{"formula": "NaFe(CO₃)(SeO₃)", "sg": "R3, No. 146", "xc": "r²SCAN+U+rVV10", "maximum atomic magnetic moment μ_max [μB]": 4.01, "Js [T]": 0.00, "ferromagnetic stabilization energy relative to the lowest competing magnetic order [meV per magnetic atom]": -12}
{"formula": "AgPt₅F₂₈", "sg": "P1̄, No. 2", "xc": "DFT-r2SCAN", "remark": "the magnetic order is undecided", "maximum atomic magnetic moment μ_max [μB]": 0.52, "Js [T]": 0.15, "spin polarization ratio at the Fermi energy (absolute value) [%]": 100, "ferromagnetic stabilization energy relative to the lowest competing magnetic order [meV per magnetic atom]": 1}
{"formula": "KGd₂YO₄I₂", "sg": "P4/mmm, No. 123", "xc": "r²SCAN+rVV10", "remark": "the magnetic order is undecided", "maximum atomic magnetic moment μ_max [μB]": 6.81, "Js [T]": 0.00, "ferromagnetic stabilization energy relative to the lowest competing magnetic order [meV per magnetic atom]": -3}
{"formula": "Li₃AlVS₄", "sg": "P2₁/m, No. 11", "xc": "r²SCAN+rVV10", "maximum atomic magnetic moment μ_max [μB]": 2.44, "Js [T]": 0.00, "ferromagnetic stabilization energy relative to the lowest competing magnetic order [meV per magnetic atom]": -26}
{"formula": "Ba₈GdZrTi₅TaO₂₄", "sg": "Cm, No. 8", "xc": "DFT-r2SCAN", "remark": "the magnetic order is undecided", "maximum atomic magnetic moment μ_max [μB]": 6.81, "Js [T]": 0.15, "ferromagnetic stabilization energy relative to the lowest competing magnetic order [meV per magnetic atom]": 0.0}
{"formula": "Mn₂As₂O₇", "sg": "C2, No. 5", "xc": "DFT-r2SCAN", "maximum atomic magnetic moment μ_max [μB]": 4.20, "Js [T]": 0.00, "ferromagnetic stabilization energy relative to the lowest competing magnetic order [meV per magnetic atom]": -12}
{"formula": "SrFeO₄", "sg": "I4₁/a, No. 88", "xc": "DFT-r2SCAN", "maximum atomic magnetic moment μ_max [μB]": 1.27, "Js [T]": 0.00, "ferromagnetic stabilization energy relative to the lowest competing magnetic order [meV per magnetic atom]": -10}
{"formula": "Nb₂Co₂Sn", "sg": "P4/mbm, No. 127", "xc": "DFT-r2SCAN", "maximum atomic magnetic moment μ_max [μB]": 1.06, "Js [T]": 0.00, "spin polarization ratio at the Fermi energy (absolute value) [%]": 0.00, "ferromagnetic stabilization energy relative to the lowest competing magnetic order [meV per magnetic atom]": -69}
{"formula": "Tb₆Zr₆N₁₁", "sg": "R3̄m, No. 166", "xc": "DFT-r2SCAN", "remark": "4f moments left out; the magnetic order is undecided", "maximum atomic magnetic moment μ_max [μB]": 0.07, "Js [T]": 0.02, "spin polarization ratio at the Fermi energy (absolute value) [%]": 8}
{"formula": "Y2V2O7", "sg": "Fd-3m", "xc": "DFT-r2SCAN", "maximum atomic magnetic moment μ_max [μB]": 0.84, "Js [T]": 0.19, "spin polarization ratio at the Fermi energy (absolute value) [%]": 100, "ferromagnetic stabilization energy relative to the lowest competing magnetic order [meV per magnetic atom]": 9}
{"formula": "TlRu₂O₆", "sg": "Fd3̄m, No. 227", "xc": "DFT-r2SCAN", "maximum atomic magnetic moment μ_max [μB]": 0.93, "Js [T]": 0.00, "spin polarization ratio at the Fermi energy (absolute value) [%]": 0.00, "ferromagnetic stabilization energy relative to the lowest competing magnetic order [meV per magnetic atom]": -64}
{"formula": "Pb₈Tb₁₈CoI₁₈", "sg": "P3̄m1, No. 164", "xc": "r²SCAN+rVV10", "remark": "4f moments left out; the magnetic order is undecided", "maximum atomic magnetic moment μ_max [μB]": 0.82, "Js [T]": 0.00, "spin polarization ratio at the Fermi energy (absolute value) [%]": 0.00, "ferromagnetic stabilization energy relative to the lowest competing magnetic order [meV per magnetic atom]": -3}
{"formula": "Ti9O17", "sg": "Cm", "xc": "DFT-r2SCAN", "remark": "the magnetic order is undecided", "maximum atomic magnetic moment μ_max [μB]": 0.16, "Js [T]": 0.00, "spin polarization ratio at the Fermi energy (absolute value) [%]": 5, "ferromagnetic stabilization energy relative to the lowest competing magnetic order [meV per magnetic atom]": 0.0}
{"formula": "CsSr5N10", "sg": "P4/nmm", "xc": "r²SCAN+rVV10", "maximum atomic magnetic moment μ_max [μB]": 0.26, "Js [T]": 0.00, "spin polarization ratio at the Fermi energy (absolute value) [%]": 10}
{"formula": "NaBi₇Sc₈(BO₃)₁₆", "sg": "R3̄, No. 148", "xc": "r²SCANh", "remark": "the magnetic order is undecided", "maximum atomic magnetic moment μ_max [μB]": 0.08, "Js [T]": 0.03}
{"formula": "BaCu₃Ni₄(P₂O₇)₄", "sg": "P2, No. 3", "xc": "r²SCAN+U", "maximum atomic magnetic moment μ_max [μB]": 1.75, "Js [T]": 0.00, "ferromagnetic stabilization energy relative to the lowest competing magnetic order [meV per magnetic atom]": -6.7}